Simulation summary

r²SCAN+rVV10 run on Sn4SiC5 (R3m), on the lattice of Ge4SiC5 finished: average nearest-neighbour interatomic distance = 1.905 angstrom, average distance from the Sn site to its first coordination shell = 2.043 angstrom
r²SCAN+rVV10 run on NbWSe5 (P21/m), +2.4% biaxial strain in the (100) plane, other dimensions held finished: density of states N(E) averaged over approximately EF ± 0.4 eV = 0.185 states/eV per atom, E_strained − E_unstrained = 11.86 meV per atom, average in-plane stress (σxx + σyy)/2 (tensile > 0) = 3.503 GPa
PET-OMAD-S (machine-learned potential) run on monoclinic rubidium strontium tin sulfide (Rb2SrSn2S4) (C2/m, No. 12), +2% (001) biaxial strain, out-of-plane dimension fixed finished: E_strained − E_unstrained = 4.141 meV per atom, average in-plane stress (σxx + σyy)/2 (tensile > 0) = 1.064 GPa
rVV10 run on triclinic C10H8Cl2F2N2Pt (P-1, No. 2), under an applied pressure of 1 GPa finished: conduction-band effective mass = 1.93 m0
r2SCAN run on monoclinic La-Zn-Cu compound La2Zn2Cu (C2/m, No. 12) finished: density of states N(E) averaged over approximately EF ± 0.2 eV = 0.721 states/eV per atom, Hill shear modulus = 16.57 GPa, polycrystalline Young's modulus (Hill) = 44.98 GPa, ν_VRH = 0.357, polycrystalline longitudinal sound velocity = 3.320 km/s, speed of sound (shear waves, polycrystal) = 1.565 km/s
SevenNet-0 (machine-learned potential) run on rhombohedral Mn-Fe-Co compound Mn2Fe2Co3 (R3m, No. 160) finished: ΔEf = -0.05 eV atom⁻¹
r2SCAN run on tetragonal tungsten arsenide (WAs) (P4/nmm, No. 129) finished: compression modulus = 190 GPa
PBEsol run on tetragonal ordered GeSe0.5Te0.5 (P4/mmm, No. 123) finished: C44 = 21.31 GPa, ν_VRH = 0.200, polycrystalline longitudinal sound velocity = 4.159 km/s, speed of sound (shear waves, polycrystal) = 2.546 km/s, elastic Debye temperature θD = 288.1 K
LDA run on XA-type Fe2CoSi (remark: doubtful: it includes the strain energy of another functional's geometry) finished: ΔEf = -0.40 eV atom⁻¹
PBEsol run on cubic Ba3WO6 (tribarium tungstate) (Fm-3m, No. 225), under an applied pressure of 5 GPa finished: volume = 16.3 A^3/atom
revTPSS run on tetragonal mercury nickel silicide (Hg3Ni4Si) (P4/mmm, No. 123), under an applied pressure of 9 GPa finished: density of states N(E) averaged over approximately EF ± 0.2 eV = 0.439 states/eV per atom
PBEsol+SOC run on tetragonal Co-Pt-Pd-Ni compound Co4PtPd2Ni3 (P4mm, No. 99) finished: calculated Eg = 0.00 eV
MACE-MPA-0 (machine-learned potential) run on cubic Ti-Rh-Al compound TiRh2Al (Fm-3m, No. 225), cell parameters taken from TiCo2Al finished: Hill shear modulus = 106.3 GPa, polycrystalline Young's modulus (Hill) = 289.1 GPa, C11 = 436.3 GPa, C12 = 299.4 GPa, C44 = 142.7 GPa, ν_VRH = 0.360
PBEsol run on hexagonal Pu-Al compound PuAl2 (P6/mmm, No. 191) (remark: not the ground state) finished: compression modulus = 68 GPa
r²SCAN+D3(BJ) run on trigonal Ga3AlPAs3 (P3m1, No. 156) finished: reciprocal of the direction-averaged inverse hole effective mass = 0.212 m0
r²SCAN+D3(BJ) run on monoclinic TiTaS2Se2 (C2/m, No. 12) finished: average nearest-neighbor distance at the 6-coordinate Ti site = 2.512 angstrom
PBEsol+SOC run on tetragonal Cr-Al compound CrAl4 (I4/m, No. 87) finished: magnetization M = 0.09 μB per atom
PBEsol+DMFT run on monoclinic V-Au compound VAu4 (C2/m, No. 12), -0.8% biaxial strain parallel to (001) finished: largest long-lived d-shell local moment in the paramagnetic state = 2.594 μ_B, max. d-shell μ_inst = 2.977 μ_B
r2SCAN run on cubic Ta-Zn compound TaZn7 (Fm-3m, No. 225) finished: density of states N(E) averaged over approximately EF ± 0.2 eV = 0.251 states/eV per atom
r2SCAN run on monoclinic calcium palladium germanide (CaPdGe) (P2_1/c, No. 14) finished: lowest q = 0 optical phonon frequency ν_opt (minus sign if imaginary) = 60.26 cm⁻¹
r2SCAN run on orthorhombic indium gallium scandium nitride (InGa2Sc3N6) (Amm2, No. 38), -2% biaxial strain parallel to (001) finished: lattice parameter a = 4.476 angstrom, b-axis lattice constant = 3.521 angstrom, unit-cell edge length c = 19.23 angstrom, calculated density = 5.185 g/cm³, average nearest-neighbour interatomic distance = 2.056 angstrom, minimum distance from N to its nearest neighbors = 1.988 angstrom
PBEsol+DMFT run on tetragonal manganese cobalt phosphide (MnCoP) (P4/nmm, No. 129) finished: largest long-lived d-shell local moment in the paramagnetic state = 2.389 μ_B, max. d-shell μ_inst = 2.865 μ_B
PBEsol run on tetragonal rubidium lithium selenide (RbLiSe) (P4/nmm, No. 129), +1.2% [100] uniaxial strain finished: E_strained − E_unstrained = 0.415 meV per atom, uniaxial stress (tension positive) = 0.466 GPa
RPA@r²SCAN run on SrPbH6 (R-3) finished: ΔEf = 0.23 eV atom⁻¹